First-principles data

compound	space group	case	functional	remark	calculated E_gap [eV]
Zr2PdAuGa2	P-6m2	1 + 1 superlattice	HSE	-	0.00
PdB	Pnma	-	PBEsol+DMFT	-	0.00
NiPtO4	P-3m1	(4,4) superlattice	EV93	-	0.34
Ta2CSeTe	-	2D sheet, 2L, parallel, top-layer Te over bottom-layer C	r2SCAN+D3(BJ)	-	0.00
Y3PAs2	I4/mmm	-	MN12-SX	-	0.00
FeNi5	Cmmm	-	r²SCAN	-	0.00
NbMoS4	R-3m	(1,1) superlattice	DFT-LDA	-	0.00
LiBS2	I-42d	-	MS-PBEl	-	2.93
TiWMoCo	Imm2	-	r²SCAN	-	0.00
Sb2S2Te	-	2D sheet, 2L, parallel orientation, S eclipsing S	r2SCAN+rVV10	-	1.12
SrCeN2	R-3m	-	Hartree-Fock	-	8.58
BeCu2SiSe2S2	Amm2	(1,1) superlattice	DFT-LDA	doubtful: the cells may differ in a second way, such as a distortion that only some of them made, so their differences needn't come from the stated change	0.00